First-principles data

At the r²SCAN level, BaFe2AsN2 (P21/m) (remark: elastically unstable) shows an elastic constant C$_{46}$ of -4.6 GPa.

At the r²SCAN+rVV10 level, C$_{9}$H$_{5}$N$_{3}$S (P$\bar{1}$, No. 2) shows an elastic constant C$_{11}$ of 37.0 GPa, an elastic constant C$_{12}$ of 3.2 GPa, an elastic constant C$_{13}$ of 6.8 GPa, an elastic constant C$_{22}$ of 16.8 GPa, an elastic constant C$_{23}$ of 13.4 GPa and an elastic constant C$_{33}$ of 32.7 GPa.